compound & theory & remark & result \\
\hline
P63/mmc Sm(0001) on I4/mcm Zr2Si(211) & r2SCAN+rVV10 & - & interfacial work of separation 2.63 J m-2; minimum atom–atom distance between film and substrate 2.82 angstrom; contact potential -0.686 eV \\
Nb$_3$Al$_2$C(100) [P4$_1$32]/W(100) [Im$\bar{3}$m] & r2SCAN+rVV10 & - & interfacial work of separation 6.19 J m-2; minimum atom–atom distance between film and substrate 2.08 angstrom; contact potential -0.457 eV \\
W$_5$Si$_3$(101) [I4/mcm]/BiTaO$_4$(010) [Pnna] & r2SCAN+rVV10 & - & minimum atom–atom distance between film and substrate 1.82 angstrom; interface dipole potential 1.24 eV \\
Ag(100) [Fm$\bar{3}$m]/SrSnO$_3$(010) [Pnma] & r2SCAN+rVV10 & this method failed a lab check: work of separation & interfacial work of separation 1.28 J m-2 \\
SrHfO$_3$(010) [Pnma]/Ba$_2$ZnAs$_2$(110) [Ibam] & r2SCAN+rVV10 & - & interfacial work of separation 0.821 J m-2; minimum atom–atom distance between film and substrate 2.66 angstrom; interface dipole potential 0.571 eV \\
1L MoTe$_2$ supported on Ni(111) & r2SCAN+rVV10 with HSE06 band edges & this method failed a lab check: a barrier's change between two contacts, against spectra & n-type Schottky barrier 0.697 eV; p-type Schottky barrier 0.679 eV \\
FePt(100) [P4/mmm]/CuGaS$_2$(110) [I$\bar{4}$2d] & r2SCAN+rVV10 & - & minimum atom–atom distance between film and substrate 2.24 angstrom; interface dipole potential -0.953 eV \\
Cu$_2$SnS$_3$(010) [Cc]/Y$_2$SiO$_5$(20$\bar{1}$) [C2/c] & r2SCAN+rVV10 & - & interfacial work of separation 0.860 J m-2; minimum atom–atom distance between film and substrate 2.05 angstrom; interface dipole potential 1.85 eV \\
GeSb$_2$Te$_4$(0001) [R$\bar{3}$m]/BN(110) [F$\bar{4}$3m] stack & r2SCAN+rVV10 with HSE06 band edges & - & VBO (GeSb$_2$Te$_4$ relative to BN) 3.32 eV; CBO (GeSb$_2$Te$_4$ relative to BN) -2.25 eV \\
Ru(10$\bar{1}$0) [P6$_3$/mmc]/AlN(10$\bar{1}$0) [P6$_3$mc], coincidence cell 2 & r2SCAN+rVV10 & - & minimum atom–atom distance between film and substrate 2.02 angstrom; interface dipole potential 0.587 eV \\
1L GaS supported on Mg(0001) & r2SCAN+rVV10 with HSE06 band edges & this method failed a lab check: a barrier's change between two contacts, against spectra & n-type Schottky barrier 0.432 eV; p-type Schottky barrier 2.84 eV \\
Ru(0001) [P6$_3$/mmc] on top of BaWO$_4$(101) [I4$_1$/a] & r2SCAN+rVV10 with HSE06 band edges & this method failed a lab check: a barrier's change between two metals on one substrate & n-type Schottky barrier 1.57 eV; p-type Schottky barrier 4.65 eV \\